| crystal | symmetry | system | method | remark | result |
|---|---|---|---|---|---|
| CuP4 | P2_1/c, No. 14 | - | r2SCAN+D3(BJ)-ATM | - | mean atomic volume 17 Å³ per atom |
| Ti7VMo4Co4 | Immm, No. 71 | pair in the close arrangement | HSE12s | - | near-Fermi-level density of states (DOS, window half-width ≈ 0.4 eV) 0.419 states/eV per atom |
| Pu2Pt | Pnma, No. 62 | - | PBEsol | - | bulk modulus B 80 GPa |
| MgCu6Zn6 | P6/mmm, No. 191 | (10-11) surface plane, 3.8 Å thick layer | HSE06 | - | near-Fermi-level density of states (DOS, window half-width ≈ 0.2 eV) 0.276 states/eV per atom |
| TaIrCoAl | P4mm, No. 99 | neutral Al antisite on the Ta site (Al_Ta), calculated in a cell of 32 atoms | PBEsol | - | near-Fermi-level density of states (DOS, window half-width ≈ 0.4 eV) 0.631 states/eV per atom |
| Ge2Bi2Se5 | Cm, No. 8 | (010) surface plane, 11.5 Å thick layer | r²SCAN | - | surface energy σ 0.1 J/m2 |
| MnIr2Al4 | R-3m, No. 166 | - | PBEsol | - | near-Fermi-level density of states (DOS, window half-width ≈ 0.2 eV) 0.323 states/eV per atom; spin polarization ratio near the Fermi energy -21.57 %; shear modulus (VRH average) 80.94 GPa; VRH Young's modulus 209.6 GPa; second-order elastic constant C11 305.3 GPa; second-order elastic constant C12 136.4 GPa |
| Fe4IrAl5 | P4/mmm, No. 123 | (110) surface plane, 4.1 Å thick layer | HSE06 | - | near-Fermi-level density of states (DOS, window half-width ≈ 0.2 eV) 0.211 states/eV per atom; maximum atom-resolved spin moment 3.083 Bohr magnetons |
| Ni5O8 | C2/m | - | PBEsol | not the ground state | magnetic moment 0.2 μB/atom |
| KGeO6I | P312, No. 149 | (11-20) surface plane, 7.6 Å thick layer | TM | doubtful: it includes the strain energy of another functional's geometry | surface energy σ 1.0 J/m2 |
| GeAsSe | C2/m, No. 12 | nanosheet, 3 monolayers | HSE06+D3 | - | computed E_gap 1.2 eV |
| SrAg2Al3 | P6/mmm | Cu substituting for Ag, 1 in 12 | PBEsol | - | substitution energy 0.1 eV |
| Sn3GeS4Se4 | - | Cl on the S site (Cl_S) (site 3 of 4) in a sheet, 1 out of 12 | HSE06 | - | computed maximum bandgap in the neighbourhood of the Fermi energy 1.094 eV; computed E_LUMO − E_HOMO 0.000 eV |
| La4YSe5 | I4/m, No. 87 | (001) surface plane, 9.0 Å thick layer | LDA | doubtful | near-Fermi-level density of states (DOS, window half-width ≈ 0.2 eV) 0.473 states/eV per atom |
| Ga2Al3As4Sb | Imm2, No. 44 | neutral Al monovacancy (V_Al) (site 1 of 3), 30-atom cell, chemical potentials of the pure elements | LDA | doubtful: it includes the strain energy of another functional's geometry | defect formation enthalpy ΔH_f 4.0 eV |
| Rb3CrF6 | Fm-3m, No. 225 | - | vdW-DF | - | maximum atom-resolved spin moment 2.724 Bohr magnetons |
| Ge3Zr2TiO9 | P3, No. 143 | Sn on the Ge site (Sn_Ge) (site 2 of 3), 1 out of 9 | r2SCAN+rVV10 | - | substitution energy -0.5 eV |
| Ti4RhCo | P4/mmm, No. 123 | - | SevenNet-l3i5 (machine-learned potential) | - | shear modulus (VRH average) 37.16 GPa; VRH Young's modulus 103.4 GPa; second-order elastic constant C11 243.1 GPa; second-order elastic constant C12 153.1 GPa; second-order elastic constant C13 134.1 GPa; second-order elastic constant C33 158.2 GPa |
| Pb5CdSe3Te3 | Pmm2, No. 25 | - | LDA | - | computed maximum bandgap in the neighbourhood of the Fermi energy 0.350 eV; computed E_LUMO − E_HOMO 0.350 eV |
| Hf4TiN4 | I4/m, No. 87 | (001) surface plane, 4.5 Å thick layer | r²SCAN | - | surface energy σ 1.7 J/m2 |
| SrInSn4 | Immm, No. 71 | (010) surface plane, 10.5 Å thick layer | PBEsol | - | electron work function 4.0 eV |
| BaSrLaO3 | C2/c, No. 15 | - | HSE06 | doubtful: it includes the strain energy of another functional's geometry | E_form -2.7 eV atom⁻¹ |
| Zr2RuPd | P4/mmm | neutral Ru vacancy, 32-atom cell | PBEsol | - | near-Fermi-level density of states (DOS, window half-width ≈ 0.4 eV) 0.862 states/eV per atom |
| Pt3Ni5 | R3m, No. 160 | - | PBEsol | - | cell parameter a 2.639 Å; unit cell dimension c 49.75 Å |